Calculated properties

Q: What does optB88-vdW give for AgSSeY (P2_1, #4) (at 2 GPa)?
A: The effective mass of electrons is 0.43 m_e.

Task: estimate the PBEsol result for SrCaNI (R-3m).
Answer: effective mass of electrons 0.50 m_e

Q: What does TPSS give for zinc silicate (I-42d, #122) (-3% uniaxial strain along [001], other dimensions held)?
A: The effective mass of electrons is 0.34 m_e.

Q: What does GAM give for Cs3H6Rh (Fm-3m, #225) (remark: doubtful)?
A: The effective mass of electrons is 0.62 m_e.

Q: What does HLE17 give for monoclinic fergusonite lutetium niobate?
A: The effective mass of electrons is 2.57 m_e.

Q: What does r2SCAN give for ordered In0.8Al0.2P0.8As0.2 (R3m, #160)?
A: The effective mass of electrons is 0.09 m_e.

Task: estimate the rVV10 result for C4H9NO2Se (P-1, #2) (remark: doubtful: the cell isn't fully relaxed).
Answer: effective mass of electrons 2.17 m_e

Q: What does SOGGA11 give for HHfITe (R3m, #160) (+4.5% shear strain between [1-100] and [0001]) (remark: doubtful)?
A: The effective mass of electrons is 0.72 m_e.

Q: What does r2SCAN give for InO3Sb (Pnma, #62)?
A: The effective mass of electrons is 0.69 m_e.

Task: estimate the WC result for Br2I2K2Te (Pmmn, #59).
Answer: effective mass of electrons 0.57 m_e

Q: What does WC give for K2NiF4-type calcium orthogermanate (I4/mmm, #139)?
A: The effective mass of electrons is 0.42 m_e.

Task: estimate the PBEsol result for ordered Na2AgI2.5Cl0.5 (C2/m, #12).
Answer: effective mass of electrons 0.25 m_e

Q: What does PBEsol give for lithium hexafluorostannate (P321, #150)?
A: The effective mass of electrons is 0.78 m_e.

Q: What does rVV10 give for C14H14Cl2N2O4Pt (C2/c, #15)?
A: The effective mass of electrons is 3.72 m_e.

Q: What does LDA give for hexachlorobenzene (P2_1/c, #14) (+1% biaxial strain in the (100) plane, other dimensions held) (remark: doubtful)?
A: The effective mass of electrons is 4.85 m_e.

Q: What does LDA give for MgGeP2 (I-42d) (+3% biaxial strain in the (001) plane)?
A: The effective mass of electrons is 0.36 m_e.